[AM05] F6RhSr (No. 148): magnetic moment per atom = 0.13 μB per atom
[HSE06] ordered Mg0.25Cd0.75Te (No. 25) (remark: without LO-TO splitting): highest Γ-point phonon frequency = 251 cm⁻¹
[r²SCAN+D3(BJ)] I6Li2Sn (No. 148): frequency of the lowest Γ-point optical mode (negative values denote imaginary frequencies) = 50.95 cm⁻¹
[MS-PBEl] Al5Cu4Ni (No. 123) (remark: doubtful: it includes the strain energy of another functional's geometry): ΔHf = -0.33 eV/atom